First-principles data

Q: What does HSE06 + spin-orbit coupling give for n-type carriers in γ-Sr2GeSe4?
A: The maximum power factor per unit relaxation time (PF/τ) at 300 K is 2.6 ×10¹⁰ W/(m K² s), the maximum power factor per unit relaxation time (PF/τ) at 600 K is 6.9 ×10¹⁰ W/(m K² s) and the maximum power factor per unit relaxation time (PF/τ) at 900 K is 11 ×10¹⁰ W/(m K² s).

Q: What does r2SCAN+rVV10 give for Ba2PtSe [R-3m] (at 300 K)?
A: The median mean free path Λ of thermal energy carriers is 22 nm, the κ-weighted median phonon speed is 1.4 km s⁻¹ and the median heat-carrier lifetime is 15 ps.

Q: What does DFT-r2SCAN give for O13 Re2 S2 [Pba2, orthorhombic]?
A: The powder SHG coefficient is 7.11 pm/V, the d_max for E(2ω) ∥ E(ω) is 9.58 pm/V and the Miller's rule coefficient Δ is 0.660 pm/V.

Q: What does DFT-r2SCAN give for Mg2 O7 P1 V1 [Cm, monoclinic]?
A: The position of the strongest Raman peak is 829 cm^-1, the integrated intensity of the strongest Raman line as a percentage of the total is 25, the absolute Raman scattering efficiency of the strongest line is 120 ×10⁻⁹ per cm per sr, the Raman efficiency summed over all modes is 470 ×10⁻⁹ per cm per sr and the average ion-clamped dielectric constant is 3.29.

Q: What does DFT-r2SCAN give for O1 Zr3 [P6322, hexagonal]?
A: The ω_max is 434 cm^-1, the average phonon frequency ⟨ω⟩ is 225 cm^-1, the Debye temperature from the first moment of the phonon density of states is 432 K, the largest gap in the vibrational density of states (VDOS) is 121 cm^-1, the zero-point energy (ZPE) is 41.8 meV/atom and the specific heat at constant volume at 298 K is 0.307 J/g·K.

Task: estimate the r2SCAN+rVV10 and r2SCAN result for Ag2CdSiTe3S [Cm].
Answer: position of the strongest Raman peak 214 cm^-1, integrated intensity of the strongest Raman line as a percentage of the total 38, absolute Raman scattering efficiency of the strongest line 5500 ×10⁻⁹ per cm per sr, Raman efficiency summed over all modes 15000 ×10⁻⁹ per cm per sr and average ion-clamped dielectric constant 8.40

Task: estimate the DFT-r2SCAN result for Gd3 La13 O24 [C2, monoclinic] (evaluated at temperature T = 600 K).
Answer: median mean free path Λ of thermal energy carriers 41 nm, κ-weighted median phonon speed 2.5 km s⁻¹ and median heat-carrier lifetime 12 ps

Task: estimate the DFT-r2SCAN result for Cu2 Ge1 S4 Sr1 [P3221, trigonal] (remark: signs depend on the cell's orientation).
Answer: piezoelectric matrix element e11 (stress-charge form) 0.08 C/m² and piezoelectric matrix element e14 (stress-charge form) 0.03 C/m²

Q: What does DFT-HSE06 give for Ga1 H8 N4 Na1 [P21/c, monoclinic]?
A: The ε∞ is 2.46, the optical index n is 1.57, the Δn is 0.028, the normal-incidence reflectivity from ε∞ is 0.049 and the electronic polarisability is 10.5 Å³ per formula unit.

Q: What does DFT-HSE06 give for Ge 3d5/2 core-level photoemission in ordered GeTe0.75Se0.25 [R3m, rhombohedral]?
A: The VBM-referenced binding energy (BE) is 29.43 eV.

Task: estimate the r2SCAN+rVV10 and r2SCAN result for ordered MoSe1.5S0.5 [P-6m2, hexagonal].
Answer: average ion-clamped dielectric constant 12.70

Task: estimate the DFT-r2SCAN result for Cu1 O8 P2 V1 [P21/m, monoclinic] (remark: without LO-TO splitting).
Answer: maximum zone-center phonon frequency (no LO-TO splitting) 1212 cm^-1